VCo2Ir (P4/mmm), 193Ir Mössbauer spectrum / DFT (r2SCAN) / isomer shift at Ir nuclei with respect to a metallic Ir absorber 1.54 mm/s
RbAg2IrCl8 (P-1), 193Ir Mössbauer spectrum / r²SCAN+rVV10 / isomer shift at Ir nuclei with respect to a metallic Ir absorber -1.21 mm/s
tetragonal SrLa<sub>2</sub>YIr (No. 123), recoil-free γ-ray resonance absorption by iridium-193 / DFT (r2SCAN) / isomer shift at Ir nuclei with respect to a metallic Ir absorber 3.71 mm/s
rhombohedral Mg<sub>3</sub>Ir<sub>2</sub>In<sub>2</sub> (No. 166), recoil-free γ-ray resonance absorption by iridium-193 / DFT (r2SCAN) / isomer shift at Ir nuclei with respect to a metallic Ir absorber 0.35 mm/s
barium zirconium iridium oxide Ba2ZrIrO6 (Fm-3m), 193Ir Mössbauer parameters / DFT (r2SCAN) / isomer shift at Ir nuclei with respect to a metallic Ir absorber -1.15 mm/s / QS(Ir) 0.00 mm/s
SrIrPtGa2 (P4/nmm), 193Ir Mössbauer spectrum / DFT (r2SCAN) / isomer shift at Ir nuclei with respect to a metallic Ir absorber 1.01 mm/s
monoclinic AuIrI<sub>4</sub> (No. 15), recoil-free γ-ray resonance absorption by iridium-193 / r²SCAN+rVV10 / isomer shift at Ir nuclei with respect to a metallic Ir absorber -1.52 mm/s
tetragonal Hf<sub>2</sub>Ir<sub>2</sub>Au (No. 127), recoil-free γ-ray resonance absorption by iridium-193 / DFT (r2SCAN) / isomer shift at Ir nuclei with respect to a metallic Ir absorber 1.46 mm/s
DyIrGe (Pnma), 193Ir Mössbauer spectrum / DFT (r2SCAN) / isomer shift at Ir nuclei with respect to a metallic Ir absorber 0.01 mm/s
tetragonal IrPd<sub>12</sub>Pt<sub>3</sub> (No. 123), recoil-free γ-ray resonance absorption by iridium-193 / DFT (r2SCAN) / isomer shift at Ir nuclei with respect to a metallic Ir absorber 0.02 mm/s
trigonal Ni<sub>2</sub>Ir (No. 164), recoil-free γ-ray resonance absorption by iridium-193 / DFT (r2SCAN) / isomer shift at Ir nuclei with respect to a metallic Ir absorber 0.83 mm/s
hexagonal Hf<sub>3</sub>Ir<sub>2</sub>Au<sub>3</sub> (No. 189), recoil-free γ-ray resonance absorption by iridium-193 / DFT (r2SCAN) / isomer shift at Ir nuclei with respect to a metallic Ir absorber 1.58 mm/s
La2Ir2Cu (Immm), 193Ir Mössbauer spectrum / DFT (r2SCAN) / isomer shift at Ir nuclei with respect to a metallic Ir absorber 1.66 mm/s
orthorhombic Zr<sub>3</sub>IrGa<sub>3</sub> (No. 63), recoil-free γ-ray resonance absorption by iridium-193 / DFT (r2SCAN) / isomer shift at Ir nuclei with respect to a metallic Ir absorber 0.45 mm/s
hexagonal Y<sub>3</sub>Ir<sub>2</sub>PtIn<sub>3</sub> (No. 189), recoil-free γ-ray resonance absorption by iridium-193 / DFT (r2SCAN) / isomer shift at Ir nuclei with respect to a metallic Ir absorber 1.21 mm/s
rhombohedral IrPtCu<sub>2</sub> (No. 166), recoil-free γ-ray resonance absorption by iridium-193 / DFT (r2SCAN) / isomer shift at Ir nuclei with respect to a metallic Ir absorber 0.32 mm/s